DFT results

r²SCAN molecular dynamics gives the recoil ejection of Si from the surface of restructured variant of non-crystalline Si3N4 carrying both NH and F (kick along the outward normal to the Si atom, which has 4 Si-N bonds to the surface and lies 1.73 Å below the highest atom, 1.16 nm² cell at 0 K, one trajectory after a recoil of 18.44 eV) (remark: a learned potential made the glass) a displacement of Si along the outward surface normal after 4.94 fs of 0.54 Å, a displacement of Si along the outward surface normal after 10.74 fs of 1.06 Å, a displacement of Si along the outward surface normal after 17.17 fs of 1.58 Å, a displacement of Si along the outward surface normal after 22.92 fs of 2.01 Å, a displacement of Si along the outward surface normal after 30.52 fs of 2.53 Å and a displacement of Si along the outward surface normal after 39.32 fs of 3.01 Å.